Computed values

HSE06 ΔSCF on r2SCAN+rVV10 geometries gives a surface Al atom (bonded to 4 O, and to O of the adsorbate; 1.7 Å below the adsorbate-free surface's top heavy atom) beside reacted HCOOH (split into CHO2 (on Al) and H (on O)) on amorphous Al2O3 with 7.2 OH per nm² (coverage 0.90 per nm²) (remark: one small patch, and a learned potential made the glass; the surface is metastable, as it has a lower form; other products may be lower) a core-level Al 2p3/2 binding-energy shift (relative to the substrate's own line) of 0.60 eV.